Calculated properties

r2SCAN+rVV10 gives tetragonal HfO2 (P42/nmc) whose cation sites are 12.5% La and 6.25% Ti and whose O sites are 3.12% vacant for charge compensation (stress-free, one quasi-random Hf26La4Ti2O62 cell) (remark: the tetragonal cell is distorted, and is tetragonal only on average) a mean net Bader charge of La of 2.15 e, a mean net Bader charge of Hf of 2.72 e, a mean net Bader charge of Ti of 2.33 e and a mean net Bader charge of O of -1.36 e.